Calculated properties

Q: What does DFT (PBEsol) give for ordered W$_{0.5}$Mo$_{0.5}$Si$_{2}$ (110) in C2/m (film 8.9 angstroms in thickness)?
A: The calculated band gap is 0.00 eV.